Simulation summary

Task: estimate the r2SCAN result for a La$_3$Pd$_3$Se$_4$(100) slab in I$\bar{4}$3d (remark: perhaps lowered by a distortion).
Answer: surface energy 0.5 J m-2

Task: estimate the r2SCAN result for an Al$_6$O$_{12}$Te(010) slab in P$\bar{1}$.
Answer: surface energy 1.6 J m-2

Q: What does r²SCAN+rVV10 give for a SeTe(110) slab in P1?
A: The surface energy is 0.2 J m-2.

Task: estimate the r²SCAN+rVV10 result for an Al$_3$BiIn$_2$Sb$_4$(11$\bar{2}$0) slab in R3m.
Answer: surface energy 0.6 J m-2

Q: What does r2SCAN give for a Hf$_4$IrPt$_3$Sn$_4$(110) slab in P$\bar{4}$3m?
A: The surface energy is 1.9 J m-2.

Q: What does r2SCAN give for a BiO$_6$ScSr$_2$(10$\bar{1}$) slab in P2$_1$/c?
A: The surface energy is 1.3 J m-2.

Task: estimate the r²SCAN+rVV10 result for an orthorhombic germanium(II) telluride(101) slab.
Answer: surface energy 0.4 J m-2

Task: estimate the r²SCAN+rVV10 result for a CsF$_9$InNaO$_2$Y$_2$(001) slab in Amm2.
Answer: surface energy 0.6 J m-2

Task: estimate the r²SCAN+rVV10 result for a SnTe$_2$Ti$_5$(321) slab in I4/mcm.
Answer: surface energy 1.2 J m-2

Task: estimate the r2SCAN result for a cesium tetrabromogallate(110) slab in Pna2$_1$.
Answer: surface energy 0.1 J m-2

Q: What does PBEsol give for a B$_2$CTi$_2$(10$\bar{1}$3) slab in P6$_3$/mmc?
A: The surface energy is 3.4 J m-2.

Q: What does r2SCAN give for the (100) surface of Ti3Co2Cu2Sb4 in P-4m2 (no spin) (remark: may be polar)?
A: The surface energy is 1.5 J m-2.